DFT (LDA) gives a TiZr$_3$As$_4$(11$\bar{2}$0) slab (P3m1) (7.5 Å thick) an E$_{vac}$ − E$_F$ of 4.36 eV.
SevenNet-l3i5 (machine-learned potential) predicts that Pd substituting for Ag (13-fold site) in Ag4CuIn (P4/mmm) (1 in 16) has a substitution energy E$_{sub}$ of -0.39 eV.
DFT-r2SCAN gives a perovskite manganese titanate(0 0 1) slab (10.2 Å thick) (remark: not the ground state) a largest atomic spin magnetic moment of 4.511 μ_B.
DFT-r2SCAN gives a V$_\text{Ge}$[0] center (next to 4 Ni, 4 Pd and 1 Si) in Ni$_2$PdGe$_2$Si (P4mm) (24-atom simulation cell, with respect to the elemental phases) a ΔE$_f$ of -0.22 eV.
DFT-r2SCAN predicts that Ti$_2$ScBa$_3$O$_9$ (P$\bar{3}$m1) has an E$_f$ of -3.32 eV per atom.
GFN1-xTB (tight binding) gives In6AlP7 (R3m) a bulk modulus K of 68 GPa.
DFT-HSE06 gives a Na$_2$CsH$_2$F(0 1 0) slab (Immm) (4.6 Å thick) a CBM depth below vacuum of 0.65 eV.
DFT-HSE06 gives VCsS$_3$ (P$\bar{1}$) (remark: doubtful) a theoretical band gap E$_g$ of 1.11 eV.
DFT-r2SCAN predicts that Te substituting for Br (next to 2 K, 3 Rb and 1 Tl) in Rb2KTlBr4 (P2/m) (1 in 16) has a substitution energy E$_{sub}$ of 2.98 eV.
DFT-HSE06 predicts that a Bi$_\text{i}$[0] center in Sc$_5$SbBi$_4$ (Immm) (supercell size: 30 atoms) has an electronic density of states near the Fermi level (within about 0.4 eV) of 0.180 states/eV per atom.
DFT-r2SCAN gives AlInPAs (P1) a theoretical largest energy gap near the Fermi level of 1.577 eV and a theoretical energy gap between occupied and unoccupied states of 1.577 eV.
vdW-DF2 gives a v$_\text{V}$[0] center (next to 1 S and 5 Se) in V$_2$Mo$_2$S$_5$Se$_3$ (Pm) (supercell size: 24 atoms) (remark: doubtful: the cell, or its vacuum, may be too small for this result) an electronic density of states near the Fermi level (within about 0.4 eV) of 0.383 states/eV per atom.
DFT-PBEsol predicts that a Ni$_\text{Ti}$ center in Ti$_2$MgO$_4$ (Fd$\bar{3}$m) (25% Ni doping) has an electronic density of states near the Fermi level (within about 0.4 eV) of 0.480 states/eV per atom, a spin polarization ratio near the Fermi energy of -3.54 %, a total spin magnetic moment of the cell of 3.01 μ_B and a largest atomic spin magnetic moment of 1.380 μ_B.
rVV10 predicts that Au incorporated on the Te sublattice in hexagonal GaTe (P63/mmc) (1 of 16 replaced) has an electronic density of states near the Fermi level (within about 0.4 eV) of 0.105 states/eV per atom.
r²SCAN+D3(BJ) gives a V$_\text{In}$[0] center in SnIn$_6$Ag$_{12}$ (R$\bar{3}$) (supercell size: 38 atoms) an electronic density of states near the Fermi level (within about 0.4 eV) of 0.328 states/eV per atom.
r²SCAN+D3(BJ) predicts that P substituting for S (site 4 of 4) in TaW3S8 (Imm2) (1 in 16) has a substitution energy E$_{sub}$ of 2.11 eV.
DFT-r2SCAN gives a V$_\text{S}$[0] center (2-fold site) in In$_5$As$_3$S$_3$ (Pm) (supercell size: 33 atoms) an average outward displacement of the defect's nearest neighbors of -0.320 Å and a largest host-atom relaxation distance of 0.421 Å.
DFT-r2SCAN predicts that NaCl-type ytterbium phosphide has a lattice parameter along the a axis of 5.602 Å. Experiment gives it a = 5.554 Å (NaCl type).
DFT-r2SCAN gives a P$_\text{Ti}$[0] center in IrTiP (Pnma) (supercell size: 24 atoms) an electronic density of states near the Fermi level (within about 0.4 eV) of 0.374 states/eV per atom.
AM05 gives a Bi$_\text{Zn}$ center in ilmenite-type zinc metatitanate (R$\bar{3}$) (site fraction 1/8) a total spin magnetic moment of the cell of 0.999 μ_B and a largest atomic spin magnetic moment of 0.217 μ_B.
MACE-MPA-0 (machine-learned potential) predicts that a Zn$_\text{Hg}$ center in HgCdRbCsSb$_2$ (P3m1) (site fraction 1/4) has a substitution energy E$_{sub}$ of -0.03 eV.
DFT-PBEsol gives VTiMnSe$_4$ (P1) (remark: doubtful: it relaxed to a cell whose proportions differ from the given one's by over 8%) an electronic density of states near the Fermi level (within about 0.4 eV) of 0.551 states/eV per atom and a largest atomic spin magnetic moment of 3.713 μ_B.
MS-B86bl predicts that a Zn$_2$Hg$_3$Te$_5$(1 0 0) slab (Imm2) (8.9 Å thick) (remark: doubtful: it includes the strain energy of another functional's geometry) has a surface energy per unit area of 0.10 J/m2.
DFT-PBEsol gives a Ga$_\text{Al}$ center (site 2 of 2) in Al$_3$Ru$_8$Ti$_5$ (P2/m) (site fraction 1/6) an electronic density of states near the Fermi level (within about 0.4 eV) of 0.451 states/eV per atom.
DFT-r2SCAN gives a V$_\text{Sr}$[0] center (site 1 of 2) in Sr$_3$RaS$_4$ (Cmmm) (32-atom simulation cell, with respect to the elemental phases) a ΔE$_f$ of 8.26 eV.
r²SCAN+rVV10 predicts that Ge3SSeTe (Cm) has a hole effective mass (harmonic mean over directions) of 0.058 m₀.
DFT-HSE06 predicts that a Ga$_\text{Si}$ center in Ru$_2$GdSi$_2$ (I4/mmm) (10% Ga doping) has an electronic density of states near the Fermi level (within about 0.4 eV) of 0.346 states/eV per atom, a spin polarization ratio near the Fermi energy of -0.76 %, a total spin magnetic moment of the cell of 36.52 μ_B and a largest atomic spin magnetic moment of 7.159 μ_B.
DFT (LDA) predicts that a BeMgSe$_2$(1 1 0) slab (I$\bar{4}$2d) (8.0 Å thick) has a CBM depth below vacuum of 3.32 eV.
r²SCAN+rVV10 gives MoBr$_2$Cl$_2$ (C2/m) a mean nearest-neighbour (NN) separation for bromine of 2.571 Å and a mean nearest-neighbour (NN) separation for chlorine of 2.301 Å.
AM05 gives La$_3$Ba (R$\bar{3}$m) a cell volume per atom of 38.5 Å^3/atom.
DFT-HSE06 gives a Cu$_2$RhHf$_3$(1 1 0) slab (P4/mmm) (9.2 Å thick) an E$_{vac}$ − E$_F$ of 3.94 eV.
DFT-PBEsol gives MgCd4SeTe4 (Cm) a bulk modulus K of 42 GPa.